[SCAN] InGa3Te10 [Cm] (remark: doubtful: it includes the strain energy of another functional's geometry): ΔH_mix relative to In2Te5 (Cc) and Ga2Te5 (Cc) = 3.678 meV/atom